Computed values

## Si40O70 model of amorphous SiOₓ with x = 1.75, reaction Si-Si + H2O → Si-OH + H-Si of one molecule with one Si-Si bond, at one 2.35 Å bond picked for a low product and as typical, with the attacked Si bonded to 3 O and 1 Si, and the leaving Si to 3 O and 1 Si at angles of 102°, 103° and 132° to the bond
r2SCAN+rVV10 results
remark: the glass is a bond-switching model
zero-point correction to the energy of the molecule beside the bond before it reacts (relative to the free gas and the empty glass): 0.08 eV
zero-point correction to the reaction energy (from the free gas and the empty glass): 0.09 eV